First-principles data

[PET-MAD-S 1.6 (machine-learned potential)] trigonal Al3In5N8 (P3m1): E_f = -0.58 eV atom⁻¹
[LAK] tetragonal ZrHfN2 (P4/mmm): E_f = -1.81 eV atom⁻¹
[PET-OMAD-S (machine-learned potential)] t-hafnium(IV) oxide, +0.5% (001) biaxial strain: elastic strain energy = 0.945 meV per atom, average in-plane stress (σ_xx + σ_yy)/2 (tensile > 0) = 2.766 GPa
[rev-vdW-DF2] monoclinic Sn4S2SeTe (Pm): avg. NN distance at the Sn site (3 neighbors) = 2.791 Å
[r²SCAN0] rhombohedral nickel(II) hexachlorostannate(IV) (R3), fixed NiSnBr6 cell: net spin moment = 0.25 μB/atom
[DFT-r2SCAN] trigonal Ta5AlC6 (P-3m1): V/N = 10.9 Å³/atom
[MACE-MPA-0 (machine-learned potential)] orthorhombic ScB7N8 (Imm2) (remark: doubtful: it includes the strain energy of another functional's geometry): E_f = -0.80 eV atom⁻¹
[PET-MAD-S 1.6 (machine-learned potential)] trigonal MoNbN2 (P-3m1): VRH shear modulus G = 193.5 GPa, Young's modulus (Voigt–Reuss–Hill average) = 477.7 GPa, elastic stiffness c11 = 469.0 GPa, elastic stiffness c12 = 175.5 GPa, elastic stiffness c13 = 202.4 GPa, elastic stiffness c33 = 633.6 GPa
[PET-OMat-S (machine-learned potential)] hexagonal Hg6TaMg (P-6m2): E_f = 0.25 eV atom⁻¹
[MACE-MPA-0 (machine-learned potential)] tetragonal PbZrSr2O6 (I4/m): V/N = 14.8 Å³/atom
[DFT-PBEsol] orthorhombic Ni5CoFeMn (Pmm2), +2.4% (001) biaxial strain: lattice parameter a = 3.558 Å, lattice parameter b = 3.615 Å, length of lattice vector c = 6.772 Å, ρ = 8.829 g/cm^3, average distance from each atom to its closest neighbor = 2.443 Å, d_min(Fe–first shell) = 2.412 Å
[DFT-PBE] rhombohedral MgPbS2 (R3m): E_f = -0.86 eV atom⁻¹